Computed values

| Crystal | Space group | Method | Remark | Energy of mixing from NaBiO2 and NaSbO2 in the C2/c structure [meV/atom] |
|---|---|---|---|---|
| monoclinic Na₂BiSbO₄ | C2 | PBEsol+D3 | doubtful: it includes the strain energy of another functional's geometry | -1.411 |